- CsCl-type AgF, (001)-plane biaxial strain: +2%, cell clamped out of plane: DFT-LDA (remark: doubtful) electronic DOS in a window of about ±0.2 eV centered on the Fermi energy 0.147 states/eV per atom
- C15 TiCo2: GGA-PBE electronic DOS in a window of about ±0.2 eV centered on the Fermi energy 1.295 states/eV per atom
- Ni2Cu3 [#12], (001) plane strained biaxially by -1.5%: GGA-PBEsol (remark: doubtful: the average over energy may be far from the value at the Fermi level itself, and can even change the other way) electronic DOS in a window of about ±0.2 eV centered on the Fermi energy 0.765 states/eV per atom
- Pd2InSb [#4], constrained to the Ni2InSb lattice: GGA-PBE electronic DOS in a window of about ±0.2 eV centered on the Fermi energy 0.277 states/eV per atom
- TaPtS4, isolated sheet: r²SCAN electronic DOS in a window of about ±0.2 eV centered on the Fermi energy 0.538 states/eV per atom
- Ag3Au3Sn2 [#6], constrained to the Ag3Cu3Sn2 lattice: GGA-PBEsol electronic DOS in a window of about ±0.2 eV centered on the Fermi energy 0.248 states/eV per atom
- TiMoN2 [P4/mmm]: GGA-PBEsol electronic DOS in a window of about ±0.2 eV centered on the Fermi energy 0.566 states/eV per atom, Fermi-surface average of vF 5.512 10⁵ m/s
- Ta6CN2 [P312]: BLYP electronic DOS in a window of about ±0.2 eV centered on the Fermi energy 0.301 states/eV per atom
- CuO, isolated sheet, uniaxially strained in-plane by -1.2%, normal to a shortest lattice vector: DFT-LDA electronic DOS in a window of about ±0.2 eV centered on the Fermi energy 0.454 states/eV per atom, 2D uniaxial stress σ (positive in tension) -1.155 N/m
- Sn2CGe [#156], +2% [0001] uniaxial strain: AM05 electronic DOS in a window of about ±0.2 eV centered on the Fermi energy 0.229 states/eV per atom, Fermi-surface average of vF 4.089 10⁵ m/s, ΔE vs. the undeformed cell 3.935 meV atom⁻¹, uniaxial stress (tension positive) 2.752 GPa
- Hf2NbTaSi4 [#47], external pressure of 12 GPa: GGA-PBEsol electronic DOS in a window of about ±0.2 eV centered on the Fermi energy 0.476 states/eV per atom
- Mo2NbCN2 [#6], (001) plane strained biaxially by -1.2%: GGA-PBE electronic DOS in a window of about ±0.2 eV centered on the Fermi energy 0.412 states/eV per atom
- Pb2Si3 [Cm]: GGA-PBE (remark: doubtful) electronic DOS in a window of about ±0.2 eV centered on the Fermi energy 0.075 states/eV per atom
- TiNbGa2 [#47], (001) plane strained biaxially by -0.75%: revPBE electronic DOS in a window of about ±0.2 eV centered on the Fermi energy 0.479 states/eV per atom, Fermi-surface average of vF 4.832 10⁵ m/s
- TaWAs2 [Pmm2]: LDA+SOC electronic DOS in a window of about ±0.2 eV centered on the Fermi energy 0.423 states/eV per atom, Fermi-surface average of vF 3.973 10⁵ m/s
- IrNiSi [#216]: WC electronic DOS in a window of about ±0.2 eV centered on the Fermi energy 0.879 states/eV per atom, Fermi-surface average of vF 3.382 10⁵ m/s